Calculations on CH3F adsorbed on the Si-terminated Mo5Si3(110) surface with r²SCAN+rVV10//rev-vdW-DF2 (remark: the same calculation in rev-vdW-DF2 missed its lab check) yield an adsorption energy (negative if bound) of -0.27 eV and a formation energy (against CH4(g), HF(g) and H2(g)) of 0.93 eV.
With r2SCAN meta-GGA, we obtain for an O atom (bonded to 1 In and 2 Ga at 1.82 to 2.17 Å) in amorphous In-Ga-Zn oxide (In:Ga:Zn = 1:4:1) (defect-free, quenched sample 5) (remark: such values missed their lab check; a learned potential made the glass) a quadrupole coupling C_Q of ¹⁷O of 5.40 MHz and a field-gradient asymmetry η of 0.08.
With ωB97M-V//ωB97X-D3(BJ), we obtain for the gas-phase ligand exchange NbH3Cp2 + SiH2Cl2 → NbH2Cp2Cl + SiH3Cl (remark: not checked against measurements) a reaction enthalpy at 298 K of 16.5 kJ/mol, a Gibbs energy of reaction at 100 °C and 1 bar of 16.9 kJ/mol, a Gibbs energy of reaction at 200 °C and 1 bar of 17.1 kJ/mol, a Gibbs energy of reaction at 300 °C and 1 bar of 17.4 kJ/mol and a Gibbs energy of reaction at 400 °C and 1 bar of 17.8 kJ/mol.
Calculations on gaseous SbFCl (name: chlorofluoroantimony) with binary-encounter-Bethe (BEB) theory on G0W0 levels//ωB97X-D3(BJ) (remark: not checked against measurements) yield an electron-impact ionization rate coefficient (Maxwellian electrons, kT = 2 eV) of 2.9e-16 m³/s, an electron-impact ionization rate coefficient (Maxwellian electrons, kT = 3 eV) of 2.1e-15 m³/s, an electron-impact ionization rate coefficient (Maxwellian electrons, kT = 5 eV) of 1.3e-14 m³/s and an electron-impact ionization rate coefficient (Maxwellian electrons, kT = 10 eV) of 6.4e-14 m³/s.